compound & case & theory & remark & result \\
\hline
OH/H-terminated Si(100)-(2×1) (one of each per dimer, all OH on the same side of the dimer row) & reaction Ru(tmm)(CO)3 → Ru(tmm)(CO)2* + CO (Ru(tmm)(CO)3 = tricarbonyl(trimethylenemethane)ruthenium), lateral cell area: 1.18 nm² & HSE06-D3(BJ)//r2SCAN+rVV10 & not checked against measurements & reaction energy from the separated reactants to the adsorbed products 0.67 eV; reaction energy to the fully separated products, referenced to the separated reactants 0.93 eV; by-product desorption energy 0.26 eV \\
disordered RuO$_2$ layer on Ru(0001), with 3.8 OH per nm² (a model of ruthenium's native oxide) & reaction O-H* + RuCp2 → O-Ru(C5H5)* + CpH (RuCp2 = bis(cyclopentadienyl)ruthenium), lateral cell area: 1.57 nm² & optB88-vdW//r2SCAN+rVV10 & not checked against measurements; its electronic state is in doubt; one patch of a glass that a learned potential made & reaction energy from the separated reactants to the adsorbed products -0.70 eV; reaction energy to the fully separated products, referenced to the separated reactants 0.66 eV; ΔE$_r$ for non-interacting reactants going to non-interacting products, with the surface annealed 0.15 eV; by-product desorption energy 1.36 eV \\